Computed values

Task: estimate the r²SCAN result for oxygen vacancy (V_O) in the vicinity of the Al2O3/Al0.25Ga0.75N(0001) interface (1.1 Å into the amorphous Al2O3 from interface 2, the N face, (000-1), of Al0.25Ga0.75N against Al2O3, total charge +1, reaction: H in the O vacancy → the vacancy + H on a nearby anion) (remark: one path at one site in one model; the products have a lower arrangement; not checked against measurements).
Answer: E_a,rev 0.72 eV and energy change of the reaction (products minus reactants) 1.47 eV

Task: estimate the RPBE//r2SCAN+rVV10 result for the etch step (*Si)SiF3 + HCl(g) → *SiH + SiClF3(g) (HCl breaking the last Si-Si back bond; once the site has reacted with 2 F2) on Si(100)-(2×1), with one F on each dimer atom (1.18 nm² cell) (remark: r2SCAN+rVV10 missed its lab check on barriers; may include the relief of strain in an etched pit).
Answer: E(TS) − E(adsorbed products) 3.53 eV

Task: estimate the HSE06-D3(BJ)//r2SCAN+rVV10 result for the reaction Sb (second layer) + Si (top layer) → Sb (top layer) + Si (second layer) (direct exchange between the top two layers; the two bonded atoms swap places directly, with no adatom or vacancy to help) on clean strained Si(001)-(2×1), ε_∥ = +1.5% (lateral cell area of 2.44 nm²) (remark: not checked against measurements; a bare dimer is flat rather than buckled in some state; a structure isn't fully relaxed; its electronic state is in doubt; on this stretched face a flat dimer may be lower).
Answer: reverse barrier relative to an intermediate state 2.19 eV

Q: What does ωB97M-V//r2SCAN+rVV10 give for the reaction O-Sn(NMe2)3* → O-Sn(NMe2)(NMeCH2)* + HNMe2 (hydrogen transfer between ligands; following O-H* + Sn(NMe2)4 → O-Sn(NMe2)3* + HNMe2; the grafted Sn is bonded to one O of the surface) on α-cristobalite SiO2(101) with single silanols (one OH per surface Si) at 4.9 per nm² (lateral cell area of 1.63 nm²) (remark: not checked against measurements; a lower path may exist; other bonds change too)?
A: The reverse activation barrier measured from the adsorbed final state is 2.40 eV.

Q: What does RPBE give for a C dangling bond back-bonded to three Si atoms near the interface of SiO2 on the polar faces of 4H-SiC (model 4) (0.8 Å into the 4H-SiC from interface 2, the C face, (000-1), of 4H-SiC against SiO2, total charge 0, reaction: C• + H2 → C-H + H) (remark: one path at one site in one model; the products have a lower arrangement; the same calculation in HSE06 missed its lab check)?
A: The E_a,rev is 0.41 eV.

Q: What does HISS give for an interfacial Ge dangling bond (Si₂Ge back-bonds) at SiO2 on unstrained Si0.25Ge0.75(001) (1.4 Å into the Si0.25Ge0.75 from interface 1, total charge +1, reaction: Ge-H + H in a bond of the channel → bare Ge + H2) (remark: one path at one site in one model; the same calculation in HSE06 missed its lab check)?
A: The E_a,rev is 0.96 eV.

Q: What does LC-ωPBE give for a Ga dangling bond back-bonded to three N atoms near the interface of Si3N4 on the polar faces of GaN (0.6 Å into the GaN from interface 1, the Ga face, (0001), of GaN against Si3N4, total charge 0, reaction: Ga• + H2 → Ga-H + H) (remark: one path at one site in one model; a route with other bond changes is lower; the released atom ends up bonded, not free; an end point may not be fully relaxed; more than one step, with one saddle converged; not checked against measurements)?
A: The E_a,rev is 0.29 eV.

Task: estimate the r2SCAN+rVV10 result for the reaction SiH2CH3* + H* → SiH2* + CH4(g) (elimination from an adsorbed fragment; the group's CH3 leaves with the other site's H) at neighbouring atoms of two dimers in one row (Ge-SiH2CH3 and Ge-H) on Si(001)-(2×1) with all other surface sites capped by H (lateral cell area of 2.36 nm²) (remark: not checked against measurements; the path's product lies well above the lowest).
Answer: reverse activation barrier measured from the adsorbed final state 0.53 eV

Task: estimate the HISS result for a Si dangling bond back-bonded to three Si atoms near the Al2O3/Si(001) interface (0.9 Å into the Si from interface 1, the upper (001) face of Si against Al2O3, total charge 0, reaction: Si-H → bare Si + H in a nearby bond) (remark: one path at one site in one model; the atom ends bonded to another, not bare; the products have a lower arrangement; the same calculation in HSE06 missed its lab check).
Answer: E_a,rev 0.64 eV and energy change of the reaction (products minus reactants) 1.60 eV

Q: What does HISS give for vacant O site near the boundary between non-crystalline SiO2 and non-crystalline InGaZnO4 (3.1 Å into the amorphous InGaZnO4 from interface 2, total charge +1, reaction: H in the O vacancy → the vacancy + H on a nearby anion) (remark: one path at one site in one model; the products have a lower arrangement; not checked against measurements)?
A: The E_a,rev is 0.69 eV and the energy change of the reaction (products minus reactants) is 0.51 eV.

Task: estimate the r2SCAN+rVV10 result for the reaction PH3(g) → PH2* + H* (dissociative adsorption) at the two atoms of one dimer (bare As and bare As) on clean GaAs(001)-c(4×4)β (the dimer is the middle one of its block, 1.28 nm² cell) (remark: this method missed its lab check on barriers; other bonds change too).
Answer: E_a,rev 0.59 eV

Q: What does HSE give for near-interface Si dangling bond (back bonds: 2 Si, 1 O) in HfO2 on Si(001) (0.4 Å into the Si from interface 1, the upper (001) face of Si against HfO2, total charge 0, reaction: Si• + H2O → Si-OH + H) (remark: one path at one site in one model; the released atom ends up bonded, not free; an end point may not be fully relaxed; more than one step, with one saddle converged; not checked against measurements)?
A: The E_a,rev is 0.89 eV.

Task: estimate the ωB97M-V//r2SCAN+rVV10 result for the etch step *Ga + *OH + HF(g) → *Ga-F + H2O(g) (HF turning OH into H2O) on GaN(0001), with OH on three in four of the top Ga atoms and H2O on the rest (1.05 nm² cell) (remark: not checked against measurements; a higher saddle may lie on the way; the polar slab has an unscreened field; the saddle covers only a later part of the step; the saddle covers only part of the step; the surface is metastable, as it has a lower form).
Answer: reverse reaction barrier with the products still adsorbed 0.14 eV

Q: What does HSE give for a Si_3≡Si• defect near the interface of the HfO2/SiO2/Si(001) stack (0.4 Å into the Si from interface 1, the upper (001) face of Si against SiO2, total charge 0, reaction: Si-H → bare Si + H in a nearby bond) (remark: one path at one site in one model; the products have a lower arrangement; this method missed its lab check)?
A: The E_a,rev is 0.70 eV and the energy change of the reaction (products minus reactants) is 1.83 eV.

Task: estimate the r²SCAN result for a regular O atom near the interface of amorphous HfO2 on amorphous InGaZnO4 (0.7 Å into the amorphous HfO2 from interface 2, total charge +1, reaction: O-H → H on another O, sought towards the channel's middle) (remark: one path at one site in one model; not checked against measurements).
Answer: E_a,rev 0.63 eV

Task: estimate the HSE06-D3(BJ)//r2SCAN+rVV10 result for the reaction O-H* + O-SiMe2(NMe2)* → (O)2SiMe2* + HNMe2 (later ligand exchange; following O-H* + SiMe2(NMe2)2 → O-SiMe2(NMe2)* + HNMe2; the grafted Si is bonded to one O of the surface) on a-InGaZnO4 with 6.9 OH/nm² (lateral cell area of 1.16 nm²) (remark: r2SCAN+rVV10 missed its lab check on barriers; a higher saddle may lie on the way; may be largely strain; one patch of a glass that a learned potential made; other bonds change too; the saddle covers only part of the step).
Answer: reverse activation barrier measured from the adsorbed final state 0.45 eV and ΔE‡_overall, largest rise from any state to a subsequent one, desorption step included 1.25 eV